With r²SCAN, we obtain for Y₂Ti₂Si₃ (space group Cmcm) (remark: the magnetic order is undecided) a largest atomic moment of 0.69 μB, a magnetisation of 0.00 T, a size of the spin polarisation at Fermi level of 0.00 % and a lead of parallel spins over the best other order of -2 meV per magnetic atom.
Calculations on Ti2TcO6 (space group Pnnm) with HSE06 yield a computed least direct gap of 2.76 eV, a density of 5.08 g/cm³ and an energy above competing phases of 24 meV/atom.
With r2SCAN+U, we obtain for FrFe2Cl7 (space group P2/c) a density of 3.46 g/cm³ and an energy above competing phases of 20 meV/atom.
Calculations on Ge5Te3 (space group R-3m) with r2SCAN+rVV10 yield an energy of formation of 0.07 eV per atom.
Calculations on Ca₃MnAsF₅ (space group R3̄m) with r2SCAN+U yield a computed least direct gap of 1.44 eV.
With an independent-particle absorption spectrum (r2SCAN+rVV10, shifted to G0W0's gap), we obtain for cesium antimony bromide (space group P3̄m1) (gap: G0W0, wavelength: 589, thickness: 500) a computed height of the onset of absorption above the band gap of 0.07 eV, a refractive index at 589 nm of 2.19 and a birefringence at 589 nm of 0.008.
Calculations on S4O12 (space group P-421c) (scheme: MBD, parts: molecules) with HSE06+TS (on r2SCAN+D4's structures) yield a lattice energy in HSE06+TS of 83.8 kJ/mol.
Calculations on Sc2Si3 (space group Pmmn) with the learned potential PET-MAD, at its own relaxed structure and not DFT's yield a volume in a learned potential, at its own relaxed structure of 17.43 Å³ per atom, a formation energy in a learned potential, at its own relaxed structures of -0.654 eV per atom and an energy above rivals in a learned potential, at its own relaxed structures of 45 meV per atom.
Calculations on Pa₃Cr₂Si₃ (space group Cmcm) with r²SCAN yield a largest atomic moment of 2.75 μB, a magnetisation of 0.00 T, a size of the spin polarisation at Fermi level of 0.00 % and a lead of parallel spins over the best other order of -97.7 meV per magnetic atom.
With r²SCAN, we obtain for ZnScN (space group Pmma) a volume of 12.3 Å³ per atom.
Calculations on Au2Sn2O3 (space group I213) with r2SCAN+rVV10 yield a net moment of 0.00 μB per atom.
With r2SCAN+rVV10, we obtain for a (011̄)-oriented Cs₁₀MoAs₁₄O₃SI₂ surface (space group P1) a surface energy of 0.21 J/m².
Calculations on Ba₂Sr₄PbBiON (space group Pmmm) with r2SCAN+rVV10 yield a density of 6.01 g/cm³, an energy above competing phases of 39 meV/atom, a cohesive energy of 3.91 eV/atom and a states at Fermi level of 0.00 per eV per atom.
Calculations on a (103)-oriented Cs₈MoAs₁₄O₄ surface (space group C2) with r2SCAN+rVV10 yield a surface energy of 0.19 J/m².
Calculations on the (100) surface of CrTi2N4 (space group Fd-3m) with r²SCAN yield a surface energy of 1.22 J/m².
Calculations on Sr₅GeSb₂ (space group Pnma) with r2SCAN+rVV10 yield a density of 4.41 g/cm³, an energy above competing phases of -9 meV/atom and a cohesive energy of 3.49 eV/atom.
With r2SCAN+rVV10, we obtain for SnIrO₄ (space group P2₁/c) a density of 9.23 g/cm³, an energy above competing phases of 23 meV/atom, a cohesive energy of 5.19 eV/atom and a states at Fermi level of 0.23 per eV per atom.
Calculations on a (21̄1̄4)-oriented LiCaFeF₆ surface (space group P3̄1c) with r²SCAN yield a surface energy of 0.68 J/m².
With r²SCAN, we obtain for Cr₉Ga₂Si (space group P4₂/mmc) a volume of 12.8 Å³ per atom.
With r2SCAN+U, we obtain for In₂MoO₅ (space group I4̄) an energy of formation of -1.91 eV per atom.
Calculations on a (100)-oriented Mn₂VO₅ surface (space group C2/c) with r²SCAN (remark: may be polar) yield a surface energy of 0.93 J/m².
Calculations on Be₃In₂O₄ (space group Cmm2) with r²SCAN yield a volume of 11.4 Å³ per atom.
Calculations on Tl₂InTaS₅ (space group P1̄) with r²SCAN yield an energy of formation of -0.79 eV per atom.
With r²SCAN, we obtain for CrHf₃N₅ (space group C2/m) a net moment of 0.00 μB per atom.